First-principles data

compound	system	functional	remark	result
cyclo[C(CCH)CHCHCHCHCH]* + O* → cyclo[C(CCH)CCHCHCHCH]* + OH* on Mo(110)	-	optB88-vdW//rev-vdW-DF2	the same calculation in rev-vdW-DF2 missed its lab check	E_TS − E_IS, with the reactants adsorbed separately as the initial state 1.82 eV
isolated F⁰–Hg⁰ atom pair	lowest state found, impact parameter b = 0, vs. E_cm	scalar-relativistic MP2	not checked against measurements	r_min at 1 eV 1.637 Å; r_min at 3 eV 1.549 Å; r_min at 10 eV 1.392 Å; r_min at 30 eV 1.201 Å; r_min at 100 eV 0.958 Å; r_min at 300 eV 0.733 Å
α-cristobalite SiO2(101) with 4.9 Q³ silanols/nm²	C atom (in C9H17HfN2O3; bonded to 2 H, N and O) of the adsorbed product of the step O-Hf(C5H5)(NMe2)2* + O3 → O-Hf(C5H5)(NMe2)(NMeCH2-OOOH)* (earlier: HfCp(NMe2)3 binds at O-H and loses NMe2 as HNMe2), surface coverage 0.61 nm⁻²	r2SCAN on r2SCAN+rVV10 geometries	the product may have lower forms	C Bader charge (ground state) 0.93 e; Bader charge on C in the core-hole state, including the charge of the hole -0.25 e; extra electrons in the adsorbate's Bader volumes with the core hole relative to the ground state (overestimate of charge transfer) 0.10
hydrogenated amorphous carbon with 36 atomic percent hydrogen (simulated as C96H54)	one N2 molecule, at the bottleneck of one cell, 17-membered C ring, centered 1.58 Å from the nearest atom of the unperturbed glass, shortest contact N–H 2.01 Å	PBE0-D3(BJ) on r2SCAN+rVV10 geometries	not checked against measurements; the glass is a bond-switching model; for the intact gas, which may also react with the glass	permeation barrier (highest point on the lowest-barrier path through the glass, relative to the free gas) 2.02 eV; energy barrier for diffusion along the easiest path through the glass (highest point minus lowest-energy site) 2.08 eV